DFT results

Within r2SCAN, the (311) facet of Zr6Al2N (Fm-3m) is found to have a work function of 3.59 eV. Within r2SCAN, the (101) facet of orthorhombic SrNbO3 is found to have a work function of 2.76 eV.